Simulation summary

(101) surface of α-cristobalite SiO2 bearing 2.4 trimethylsiloxy and 2.4 OH groups per square nanometer, C atom (in C4H8O; bonded to H, O and C, and to C of the surface) of reacted butanal (turned into C5H11O (with CH3 from the slab, on Si)), θ = 0.61 nm⁻²
functional: r2SCAN on r2SCAN+rVV10 geometries
remark: one of several forms of this termination; other products may be lower
ground-state Bader charge of C: 0.55 e
C Bader charge (core-hole state, incl. hole charge): -0.54 e
extra electrons in the adsorbate's Bader volumes with the core hole relative to the ground state (overestimate of charge transfer): 0.63

B-doped wurtzite Al0.75Sc0.25N with B on 4.17% of cation sites, zero pressure, single Al34Sc12B2N48 SQS realization, uniform (no nucleation or domain walls) switching through the layered hexagonal structure
functional: DFT-PBEsol
remark: not checked against measurements
transition-state energy for polarization switching, relative to the initial polar state: 96.3 meV per formula unit
reaction energy of polarization switching, E_final − E_initial, without dopant rearrangement: 0.3 meV per formula unit

4H-silicon carbide, Fe in an interstitial position (Fe_i), 4H polytype, +2 charge state, defect concentration 1×10²⁰ cm⁻³, free-carrier scattering neglected, directionally averaged
functional: r2SCAN + T-matrix and Boltzmann transport
remark: this method missed its lab check on dopants that give free carriers; the defect's scattering is probably a little low
reduction in lattice thermal conductivity at 300 K: 49 %
Δ(1/κ) at 300 K: 2.3 m K/kW

surface step NH2* + O* → NH* + OH* on the Al/Ir-terminated (110) face of IrAl
functional: rev-vdW-DF2
remark: not checked against measurements
reaction energy with each species adsorbed separately: 0.19 eV